Simulation summary

formula	space group	system	method	remark	result
Al4N2PAs	P3m1, No. 156	-	r2SCAN meta-GGA	-	volume 15.5 Å³ per atom
CmSe2	P4/nmm, No. 129	-	HSE06 hybrid DFT	-	largest spin moment on one atom 6.827 μB
CuNi5	P-6m2, No. 187	-	r2SCAN meta-GGA	-	net moment 0.60 μB per atom
AlGa4In3N8	Pm, No. 6	neutral interstitial In, supercell size: 32 atoms, reference: pure elements	HSE06 hybrid DFT	doubtful: it includes the strain energy of another functional's geometry	defect formation energy 7.01 eV
cubic antiperovskite Ca3GeO	-	substitutional Si impurity at the O site, 1 of 8 replaced	N12	doubtful: the moment doesn't fit the electron count, so bands are partly filled on this k-mesh	net spin moment of the cell 0.548 μB; largest spin moment on one atom 0.072 μB
CdS	R3m	neutral S vacancy (site 4 of 4), 32-atom cell, Cd-rich	PET-OMat-S (machine-learned potential)	-	defect formation energy 1.38 eV
cubic strontium titanium trioxide	Pm-3m, No. 221	substitutional In impurity at the Sr site, 1 of 8 replaced	DD-RSH-CAM	-	computed gap between filled and empty levels 1.606 eV; net spin moment of the cell 1 μB; largest spin moment on one atom 0.573 μB
Nb2Se3	-	substitutional Sb impurity at the Nb site (site 1 of 2) in a sheet, 1 of 14 replaced	r2SCAN meta-GGA	doubtful: the cells may differ in a second way, such as a distortion that only some of them made, so their differences needn't come from the stated change	lattice constant a 3.518 Å; height between the outermost atoms 7.094 Å; change in area per atom 3.793 %
(111)-oriented Ni3Sb surface	Pm-3m, No. 221	d_slab = 6.4 Å	DFT-LDA	doubtful: it includes the strain energy of another functional's geometry	surface energy 1.53 J/m²
ScLa3H4I8	Imm2, No. 44	-	DFT-LDA	doubtful	mean electron mass 1.70 electron masses
CaPdPtGe2	P4/nmm	-	DFT (PBEsol)	-	lowest optical phonon at the zone centre (negative if imaginary) 48.53 cm⁻¹
TaLaSi3	P63/mmc, No. 194	-	r2SCAN-L	-	density of states within about 0.2 eV of the Fermi level 0.442 states/eV per atom